DFT results

Sc3ZrO(100) surface (No. 123)
functional: PET-MAD, on structures that it relaxed and DFT didn't
remark: on the ScZr side of (100), next to Sc and Zr
activation energy for NH3* dissociation (ML potential energies and geometries): 0.65 eV
transition-state energy for NH3 dissociation (MLIP energies and geometries): -0.298 eV
co-adsorption energy of neighbouring NH3 fragments from a machine-learning interatomic potential at its own optimised geometries: -2.54 eV